DFT results

1. the reaction HI* → H* + I* on Si-terminated HfSi(210) (axes b < c < a): harmonic transition-state theory on optB88-vdW//rev-vdW-DF2 (remark: the same calculation in rev-vdW-DF2 missed its lab check on barriers; the saddle is mainly another motion than the bond's breaking) log10 of the forward rate constant in s⁻¹ (200 °C) 12.1, log10 of the forward rate constant in s⁻¹ (300 °C) 12.3, log10 of the forward rate constant in s⁻¹ (400 °C) 12.4, log10 of the backward rate constant in s⁻¹ (300 °C, per site at unit coverages) 0.9, log10 of the reaction probability per collision from the gas (300 °C) 0.0
2. gas-phase negative ion formation via e⁻ + GeH3F → GeH2F⁻ + H: B2GP-PLYP-D3(BJ)//ωB97X-D3(BJ) (remark: not checked against measurements) thermochemical threshold energy at 0 K 1.56 eV
3. dried a-SiO2 with strained, exposed Si sites and 1.4 free OH/nm², reaction AsH3 → AsH2* + H* (with the H going to the surface's O, opening one of the surface's Si-O bonds), 1.45 nm² supercell: ωB97M-V//r2SCAN+rVV10 (remark: r2SCAN+rVV10 missed its lab check on barriers; one patch of a glass that a learned potential made; the slab has a lower form) activation barrier (from the adsorbed state) 1.23 eV, transition-state energy (relative to the separated reactants) 0.87 eV
4. gas-phase reaction HfCl(NMe2)3 → Hf(NMe2)3 + Cl: ωB97M-V//PBE0-D3(BJ) (remark: not checked against measurements) bond dissociation enthalpy at 298 K 551.8 kJ/mol, Gibbs energy of reaction at 298 K and 1 bar 511 kJ/mol, Gibbs energy of reaction at 500 K and 1 bar 482 kJ/mol, Gibbs energy of reaction at 700 K and 1 bar 452 kJ/mol
5. Si(111), with one H on each top Si atom, etch step (*Si)3SiH + H2O(g) + H2O(g) → (*Si)2SiH(OH) + *SiH + H2O(g) (H2O breaking the Si-Si back bond, with a second H2O as the proton's relay), 1.15 nm² cell: rev-vdW-DF2//r2SCAN+rVV10 (remark: not checked against measurements) co-adsorption energy of both molecules before reaction (negative if bound) -0.44 eV, reaction energy (from the separated reactants to the separated products) 0.16 eV, reaction energy (from the separated reactants to the adsorbed products, before desorption) -0.21 eV, desorption energy of the gaseous product 0.37 eV
6. AlMo3 (Pm-3n), F bound to the Al vacancy, F coordinated by 5 Mo, vacancy formation energy included, F from HF releasing H2, removed Al referenced to elemental Al: RPBE on rescaled r2SCAN geometries (remark: not checked against measurements) solution energy (without zero-point energy) 5.27 eV, solution energy (with zero-point energy from r2SCAN) 5.21 eV
7. AlH2I(ads) on Cu(111): optB88-vdW//rev-vdW-DF2 (remark: the same calculation in rev-vdW-DF2 missed its lab check on binding energies) harmonic free energy of adsorption at 10 Pa (200 °C) -0.61 eV, harmonic free energy of adsorption at 10 Pa (300 °C) -0.36 eV, harmonic free energy of adsorption at 10 Pa (400 °C) -0.11 eV
8. wurtzite-type AlN with indium substituted on 33.3% of the cation sites, (0001) film, in-plane biaxial strain 0%, a single quasi-random Al32In16N48 configuration, best (lowest) unconstrained path found for reversing P in 48 f.u.: DFT (LDA) (remark: not checked against measurements) switching barrier 99.2 meV per formula unit
9. octafluorocyclobutane adsorbed on a free monolayer of WSe2, coverage 0.66 × 10¹⁴ cm⁻², molecular state: r2SCAN+rVV10 net Bader charge on the adsorbate -0.05 e, vacuum level shift on adsorption -0.04 eV
10. the aqueous oxidation of the Si-Si bond of SiF2-Si on an edge of a ten-atom cage cut from silicon and capped with H, as on a (100) face (a cluster model of silicon) by H2O2, 3 further explicit waters, etchant at 1 mol/L, multistep oxidation: LC-ωPBE-D3(BJ)/SMD//B3LYP-D4 (remark: this method missed its lab check) Gibbs energy of the reactant complex relative to the separated reactants (25 °C) 34.2 kJ/mol, Gibbs energy of the intermediate relative to the separated reactants (adduct, 25 °C) 39.4 kJ/mol, Gibbs energy of the second transition state relative to the separated reactants (Si-O forms, Si-Si breaks, O-O breaks and H transfer, 25 °C) 74.7 kJ/mol, Gibbs energy of the product complex relative to the separated reactants (25 °C) -483.7 kJ/mol
11. TaC/o-HfO2/TaC stack in short circuit ((001)-oriented Pca2_1 film, C-terminated (111) electrodes), 8 cation planes thick, rock-salt TaC strained to fit the film, single domain, polarization counted from cubic fluorite: RPBE on r2SCAN+rVV10 geometries (remark: the same calculation in HSE06 missed its lab check; an electrode reconstructed; an interface reacted) electron barrier (interface that the polarization points away from) 2.53 eV, electron barrier (interface that the polarization points toward) 2.97 eV, hole barrier (interface that the polarization points away from) 2.16 eV, hole barrier (interface that the polarization points toward) 1.73 eV
12. GaAs (F-43m), As vacancy at the As core of the 90° Shockley partial, Burgers vector 1/6⟨112⟩, line along ⟨110⟩, glide plane (111), core structure: glide set, with the double-period reconstruction, one defect per 16.0 Å of line: DFT (r2SCAN) (remark: not checked against measurements; a neighbour fills the vacancy at the core or in the bulk) transition level above the bulk valence band (+1/-1, in the bulk) 0.57 eV, transition level above the bulk valence band (-1/-3, in the bulk) 0.81 eV